{"formula": "FeBNP", "sg": "P-6m2", "xc": "SCAN", "remark": "not the ground state; doubtful: it includes the strain energy of another functional's geometry", "formation energy from the elements [eV per atom]": 0.26}